DFT results

Crystal  Case  Theory  Remark  Lattice thermal conductivity (LTC) with 1 × 10^21 defects/cm^3 at T = 300 K [W/m-K]
4H-silicon carbide  Sn_{C} defect, 4H structure, uncharged defect at the h site of the C sublattice, mean over all directions  HSE06 (partly with r²SCAN force constants) + T-matrix and Boltzmann transport  the same calculation in r2SCAN missed its lab check; rough, as it's largely extrapolated to long waves; from a small supercell, whose images affect the defect strongly  47.9